DFT results

HSE gives Fe in an interstitial position (Fe_{i}) in zinc-blende SiGe (an ordered alloy, charge +1, spin 3/2, about C3v symmetry, nucleus: Ge with 4 Si at 2.38 to 2.40 Å, 4.89 Å from the atom with the most spin) (remark: the isotropic part lacks core polarization) an isotropic ⁷³Ge hyperfine coupling a of -2.41 MHz and an axial ⁷³Ge hyperfine coupling b (A∥ = a + 2b) of -0.47 MHz.
r²SCAN on HSE06 geometries predicts that the vacancy-vacancy pair (VGe–VGe) in diamond-cubic germanium (at the measured lattice, charge -2, spin 1, about C2h symmetry, nucleus: Ge with 3 Ge at 2.48 to 2.52 Å, with the most spin, mean of 4 alike) (remark: the ground state is unsure; probably depends on the cell's size; the isotropic part lacks core polarization) has an isotropic ⁷³Ge hyperfine coupling a of -56.0 MHz and an axial ⁷³Ge hyperfine coupling b (A∥ = a + 2b) of -2.97 MHz.